First-principles data

Within r2SCAN+rVV10, a SbTeSe<sub>3</sub>(1 1 -1) slab (P2<sub>1</sub>/m) (remark: perhaps lowered by a distortion) is found to have a surface formation energy of 0.18 J m⁻².

a MnGa<sub>7</sub>(BF<sub>4</sub>)<sub>8</sub>(1 -1 0) slab (P1) was studied in r²SCAN (remark: perhaps lowered by a distortion), where its surface formation energy equals 0.16 J m⁻².

a BaIn<sub>2</sub>P<sub>2</sub>(20-21) slab (P6<sub>3</sub>/mmc) was studied in r2SCAN+rVV10 (remark: may be polar), where its surface formation energy equals 0.85 J m⁻².

Within r²SCAN, a Zr<sub>3</sub>Ag<sub>4</sub>(1 1 0) slab (I4/mmm) is found to have a surface formation energy of 1.47 J m⁻².